formula & system & functional & remark & electron affinity [eV] \\
\hline
HfSeHBr & neutral Se vacancy (VSe) in a sheet, 36-atom cell & EV93 & doubtful & 3.6 \\
Sn$_{2}$TeSe$_{6}$ & neutral Se antisite on the Sn site (SeSn) in a sheet, 27-atom cell & LDA & - & 5.0 \\